{"compound": "In4AlSb5", "space_group": "R3m", "method": "PET-OMAD-S (machine-learned potential)", "formation enthalpy [eV per atom]": -0.07}
{"compound": "CsKF2", "space_group": "P4/mmm", "method": "r2SCAN+D3(BJ)", "formation enthalpy [eV per atom]": -2.87}
{"compound": "AgPt7", "space_group": "Fm-3m", "method": "PBEsol", "formation enthalpy [eV per atom]": -0.01}
{"compound": "Cs2MnV4O13", "space_group": "I4mm", "method": "PBE+U", "formation enthalpy [eV per atom]": -2.25}
{"compound": "MoFeGa", "space_group": "I4mm", "method": "PBEsol", "remark": "doubtful", "formation enthalpy [eV per atom]": -0.12}
{"compound": "TaNb2C3", "space_group": "C2/m", "system": "ordered, space group C2/m, 44% unlike pairs", "method": "PBE", "remark": "doubtful: it includes the strain energy of another functional's geometry", "formation enthalpy [eV per atom]": -0.54}
{"compound": "TaNb3Sb4", "space_group": "Pmm2", "method": "MACE-MPA-0 (machine-learned potential)", "formation enthalpy [eV per atom]": -0.08}
{"compound": "SnZnSe2", "space_group": "P-6m2", "method": "LDA", "remark": "doubtful: it includes the strain energy of another functional's geometry", "formation enthalpy [eV per atom]": -0.31}
{"compound": "Co3Fe", "space_group": "P-6m2", "method": "PBEsol", "remark": "doubtful: it includes the strain energy of another functional's geometry", "formation enthalpy [eV per atom]": 0.06}
{"compound": "Co3Ni2Si10", "space_group": "I4/mmm", "method": "AM05", "remark": "doubtful: it includes the strain energy of another functional's geometry", "formation enthalpy [eV per atom]": -0.58}
{"compound": "LaAgGa3", "space_group": "I-4m2", "method": "PBE+D3", "formation enthalpy [eV per atom]": -0.58}
{"compound": "BaCaV2O6", "space_group": "Cmcm", "method": "PBE+U", "formation enthalpy [eV per atom]": -2.86}
{"compound": "WCo3GeSi3", "space_group": "R3", "method": "MACE-MPA-0 (machine-learned potential)", "formation enthalpy [eV per atom]": -0.33}
{"compound": "Pb3Hg2S5", "space_group": "C2/m", "method": "WC", "remark": "doubtful: it includes the strain energy of another functional's geometry", "formation enthalpy [eV per atom]": -0.35}
{"compound": "Li2TaAsO6", "space_group": "R3", "method": "r2SCAN", "formation enthalpy [eV per atom]": -2.28}
{"compound": "SnO2", "space_group": "P3221", "method": "r2SCAN+D3(BJ)", "remark": "doubtful: it includes the strain energy of another functional's geometry", "formation enthalpy [eV per atom]": -1.48, "expt.": "SnO2 (rutile, P42/mnm): formation enthalpy -138.8 kcal/mol"}